First-principles data

| compound | space group | case | functional | result |
|---|---|---|---|---|
| Co1 Ge2 | P-3m1 | - | PET-OMat-S (machine-learned potential) | formation energy 0.07 eV/atom |
| ZrSi2O6 | C222 | at 3 GPa | DFT (PBEsol) | cell volume per atom 16.7 Å³ per atom |